Computed values

β-Si3N4(0001) with 6.0 F and 6.0 NH per nm², etch step (*N)SiF3 + Cl(g) → *N• + SiClF3(g) (Cl• breaking the last Si-N back bond, from the Si side; once the site has reacted with 2 HF), 1.50 nm² cell | RPBE//r2SCAN+rVV10 (remark: r2SCAN+rVV10 missed its lab check on barriers; semilocal DFT tends to lower or remove radicals' barriers) | forward activation barrier starting from the adsorbed reactant 0.35 eV | ETS − E_products(ads) 0.77 eV
(101)-oriented alpha-cristobalite SiO2 with a silanol number of 4.9 OH/nm2 (all single silanols), reaction O-SiHCl2* + H2O2 → O-SiCl2(OH)* + H2O (oxidant's insertion; following O-H* + SiHCl3 → O-SiHCl2* + HCl; the grafted Si is bonded to one O of the surface), 1.63 nm² cell | RPBE//r2SCAN+rVV10 (remark: not checked against measurements; a lower path may exist) | E(TS) − E(adsorbed reactants) 0.98 eV | energy of the activated complex with the isolated reactants taken as zero 0.69 eV | transition-state energy relative to the adsorbed products 5.13 eV | overall barrier for reaction and desorption, taken as the largest uphill energy difference from any earlier to any later state 1.10 eV